compound & symmetry & case & theory & remark & magnetic moment [Bohr magnetons per atom] \\
\hline
CrPd$_{3}$Au & C2/c & - & r2SCAN+rVV10 & not the ground state & 0.77 \\
Fe4Pt & I4/m & (110) surface, 13.8 Å film & HSE06 & - & 2.56 \\
MnIr$_{4}$ & I4/m & - & TASK & not the ground state & 0.74 \\
Sr$_{2}$UNiO$_{6}$ & Fm$\bar{3}$m & - & LDA+U & - & 0.20 \\